We ran MACE-MPA-0 (machine-learned potential) on Sr2SbPO6 (Fm-3m, No. 225) and found that its volume is 13 Å³/atom.

We ran optB88-vdW on WMo2S6 (Cm, No. 8) (-0.75% uniaxial strain along [010]) and found that its volume is 18 Å³/atom.

When TaO2H (P4/mmm) is calculated with GGA-PBE (remark: doubtful), the harmonic average of the effective mass of holes over crystal directions is 1.831 m0.

When GeScSbSe4 (I-4m2, No. 119) (+1.2% uniaxial strain along [001]) is calculated with GGA-PBEsol, the strain energy per atom is 1.337 meV per atom and the stress along the uniaxial loading direction (positive for tension) is 1.448 GPa.

When YSc2In3N6 (C2/m, No. 12) is calculated with PET-OMAD-S (machine-learned potential), the E_form is -0.9 eV/atom.

We ran GFN1-xTB (tight binding) on In4PAs3 (Pmm2) (+3.6% biaxial strain in the (001) plane) and found that its lowest zone-centre optic mode frequency (negative when imaginary) is 25.58 cm^-1.

When BaPbZr2O6 (P4/mmm) (+0.8% uniaxial strain along [001]) is calculated with GGA-PBEsol, the average transverse strain is -0.169 %.

When ordered Sn0.2Si0.8C (Imm2, No. 44) is calculated with GFN1-xTB (tight binding), the lowest zone-centre optic mode frequency (negative when imaginary) is 130.0 cm^-1.

We ran GGA-PBE on a sheet of MoWTe4 (-0.75% biaxial strain in its plane) and found that its electron affinity χ is 3.5 eV.

We ran GGA-PBE on ReFePt2 (Pmmm, No. 47) (on the lattice of MnFePt2) and found that its calculated electronic band gap is 0.0 eV.

When γ'-MoC (P63/mmc) is calculated with GGA-PBEsol, the E_form is -0.1 eV/atom. Measurements on MoC (phase not stated) find a formation enthalpy of -2 kcal/mol, or -0.0434 eV/atom (298 K).

We ran HSE06@PBE on a 2D form of indium(II) telluride and found that its ionization energy is 5.8 eV.